DFT results

crystal, symmetry, functional, atomic volume [Å3/atom]
PrB2, P6/mmm, DFT-PBE, 13.6
tetragonal Na1 Se2 Tl1, No. 140, HSEsol, 25.2